ordered HfGe0.5Si1.5N4 (Pm)
functional: PBEsol
remark: doubtful: the cell and its end members may not have kept one structure
E_mix (ref. Ge3Si3N8 and Hf3Si3N8, both Pm): -10.20 meV atom⁻¹